DFT results

1. rhombohedral MgMnPt2O6 in R3: r2SCAN+U calculated band gap Eg 1.75 eV